First-principles data

As$_{5}$Ca$_{4}$Sn$_{3}$ (Cm) / r²SCAN / average DOS within approximately ±0.4 eV of the Fermi level: 0.341 states/eV per atom / max. Γ phonon freq. (computed cell): 240.6 cm-1 / mixing enthalpy with respect to Cmcm CaSn$_{2}$ and Cmcm CaAs$_{2}$: 14.98 meV per atom
Zr4Al (I4/m) / SevenNet-0 (machine-learned potential) / VRH shear modulus G: 10.81 GPa / Young's modulus (Voigt–Reuss–Hill average): 31.27 GPa / elastic constant C$_{11}$: 119.4 GPa / elastic constant C$_{12}$: 91.92 GPa / elastic constant C$_{13}$: 93.39 GPa / elastic constant C$_{33}$: 97.54 GPa
Cl$_{6}$FrKTi (F-43m) / r²SCAN (remark: doubtful) / m$_{e}$*: 2.90 m_e
Au$_{2}$CaSrZn (Imm2), uniaxially strained by -1% along [001] / r²SCAN / average DOS within approximately ±0.2 eV of the Fermi level: 0.415 states/eV per atom / total energy per atom referenced to zero strain: 0.475 meV per atom / σ (uniaxial, tension positive): -0.597 GPa
ordered In$_{0.5}$Al$_{0.5}$Sb (P3m1), ε$_{biax}$ = -2.25% in the (0001) plane / r²SCAN / minimum optical phonon frequency ω$_{min}$ at the Γ point (imaginary modes negative): 39.17 cm-1 / directionally averaged lattice thermal conductivity κ$_{L}$ at 300 K: 15.76 W/mK / lattice thermal conductivity κ$_{⊥}$ (normal to c) at 300 K: 16.90 W/mK / phonon thermal conductivity along the c-axis at 300 K: 13.49 W/mK / isotropic average of the lattice thermal conductivity tensor at 300 K in the absence of isotopic disorder: 15.90 W/mK
PdTa (P4/nmm) / LDA / average DOS within approximately ±0.2 eV of the Fermi level: 0.573 states/eV per atom / average Fermi velocity: 4.413 10⁵ m/s
As$_{3}$Ga$_{3}$InN (Pm), uniaxial ε_[001] = +3.6%, ε$_{⊥}$ = 0 / r²SCAN / minimum optical phonon frequency ω$_{min}$ at the Γ point (imaginary modes negative): 60.64 cm-1
BeBi$_{2}$Cs$_{3}$K (R3m) / PBEsol / m$_{e}$*: 0.24 m_e